Computed values

| formula | space group | system | method | remark | result |
|---|---|---|---|---|---|
| Sc2PtAgAl4 | Amm2 | - | SevenNet-0 (machine-learned potential) | without LO-TO splitting | ω_max(Γ) 362 cm-1 |
| Cu2VGaO4 | P-6m2 | on the lattice of Cu2AlGaO4 | PBEsol | - | magnetic moment per atom 0.25 μB/atom |
| orthorhombic cesium lead tribromide | - | - | PBEsol | - | calculated minimum direct band gap 2.853 eV |
| Zr5Ni4Al | P4/m | - | LDA | doubtful: it includes the strain energy of another functional's geometry | formation enthalpy -0.44 eV per atom |
| orthorhombic BeSiN2 | Pna21 | -1% biaxial strain in the (010) plane | r2SCAN | - | orientationally averaged effective hole mass (harmonic average) 0.755 m_0; E_strain 3.212 meV per atom; mean biaxial stress (tension positive) -5.801 GPa |
| NbWRu2Ni4Si10 | C2 | at 4.5 GPa | PBEsol | - | DOS near E_F (about ±0.4 eV) 0.284 states/eV per atom |
| ordered W1.5Mo0.5Si | Fmm2 | +2% uniaxial strain along [100] | BEEF-vdW | - | cell volume per atom 14.8 Å^3/atom |
| SO3 | P21/c | +4.5% shear strain between [001] and [010] | rev-vdW-DF2 | - | calculated minimum direct band gap 5.133 eV |